The recoil ejection of H from the surface of initially bare amorphous HfO2 surface modified by 10.0 added HF per nm² (momentum imparted along the outward normal to H lying 2.12 Å below the uppermost atom and held to the surface by 1 H-F bond, 1.19 nm² surface cell at 0 K) was studied in r²SCAN+rVV10 on r²SCAN geometries (remark: not checked against measurements; a learned potential made the glass), where its unrelaxed binding energy of H (cost of removal as a neutral atom, all atoms fixed) equals 6.04 eV.
a regular Si-Si bond with added OH near the interface of nitrided SiO2 on Si(001) (1.2 Å from interface 1 on the Si side) was studied in HISS (remark: one site in one model; a lower structure may be missing; its rebonding leaves an atom further out short of a bond; the defect moves or rebonds away from this site; not checked against measurements), where its OH-radical binding energy (bound if >0), q = 0 before and after binding equals 2.63 eV.
An In atom (bonded to 5 O at 2.06 to 2.27 Å) in amorphous mixed oxide of indium, gallium and zinc in the atomic proportions 3:2:1 (pristine structure from quench run 8) was studied in r²SCAN with semicore states (remark: such values missed their lab check, which had only other elements; a learned potential made the glass), where its indium-115 quadrupolar coupling C_Q equals 433 MHz.
A Co atom occupying a La lattice site (Co_{La}) in A-La2O3 was studied in HSE06, where its shortest Co–O separation, defect charge -3 equals 1.96 Å and its distance of the Co atom from the lattice site, charge -3 equals 1.26 Å.
An O atom (of a hydroxyl; neighbours Ga at 1.85 Å (which has 4 O), Zn at 2.00 Å (4 O); H at 0.974 Å; 0.97 Å from the defect) at interstitial H (charge +1; as a hydroxyl; nearest metals Ga at 2.4 Å, Zn at 2.5 Å, Ga at 3.2 Å, Ga at 3.3 Å and In at 3.4 Å) in amorphous InGaZnO4 (cooled at 270 K/ps) (1 eV broadening, energy scale calibrated to ZnO's measured peak) was studied in r²SCAN with a full core hole (remark: such values missed their lab check; a learned potential made the glass), where its leading-edge position of the O K-edge XAS at σ_abs = 0.25 Mb equals 533.97 eV, its centre of gravity of the oxygen K-edge X-ray absorption spectrum over 528–548 eV equals 539.50 eV and its photon energy hν of the single maximum in the O K-edge photoabsorption cross-section equals 536.6 eV.
the polar Pca2₁ phase of Hf0.25Zr0.75O2 with 6.25 cat.% Ga and compensating vacancies on 1.56% of O sites (0 GPa, Zr23Hf7Ga2O63 quasirandom supercell, single configuration, single domain, 1-axis on the long axis, 3-axis on the polarization vector as defined from cubic fluorite) was studied in HSE06 (remark: not checked against measurements), where its piezoelectric coefficient e33 equals -1.08 C/m2, its piezoelectric coefficient e31 equals -1.77 C/m2, its piezoelectric coefficient e32 equals -1.64 C/m2, its piezoelectric coefficient e15 equals -0.31 C/m2 and its piezoelectric coefficient e24 equals 0.85 C/m2.
A Sc–N defect pair (Sc_{Ga}–N_{i}) in wurtzite GaN (charge +1, spin 1, about Cs symmetry, nucleus: Ga with 4 N at 1.90 to 1.98 Å, 2.71 Å from the atom with the most spin, mean of 2 alike) was studied in DD-PBE0 on HSE06 geometries, where its C_Q(⁶⁹Ga) equals 46.3 MHz and its integrated spin magnetization in the atom's Voronoi volume equals 0.037 electrons.
Within PW6B95-D3(BJ)//ωB97X-D3(BJ), the product complex of the gas-phase reaction Ru(C2H5)Cp(CO)2 + SiH(OSiH3)3 → RuH(C2H5)(CO)2 + Si(OSiH3)3(cyclo[CHCHCHCHCH]) (singlet; second reactant: a molecular model of a hydride; surface modeled: silica) (remark: not checked against measurements) is found to have a ΔH_298 with respect to the isolated reactants of 80.6 kJ mol⁻¹.